Simulation summary

DFT (r2SCAN) gives intermetallic NaY3Fe4Sn12(110) (Pm-3n) a surface energy σ of 0.7 J/m2.
DFT (r2SCAN) predicts that a (102) slab of Zr4V3CrAs4 (zirconium vanadium chromium arsenide) (Pm) has a surface energy σ of 1.9 J/m2.
DFT (r2SCAN) predicts that intermetallic CoNi6Ga(001) (P4/mmm) has a surface energy σ of 2.3 J/m2.
DFT (r2SCAN) gives the (21-30) surface of SrF2 (P-62m) a surface energy σ of 0.7 J/m2. When SrF2 (fluorite, Fm-3m) is measured, the surface energy is 0.356 J/m² (controlled cleavage).
DFT (r2SCAN) gives a (001) slab of Mn5B3 (manganese boride) (I4/mcm) a surface energy σ of 2.4 J/m2.
DFT (r2SCAN) predicts that the (010) surface of W2Fe6C (Pmmm) has a surface energy σ of 2.4 J/m2.
DFT (r2SCAN) gives NaSrNbVO6(012) (P21) (remark: may be polar) a surface energy σ of 0.9 J/m2.
DFT (r2SCAN) gives alpha-strontium bromide(110) a surface energy σ of 0.3 J/m2.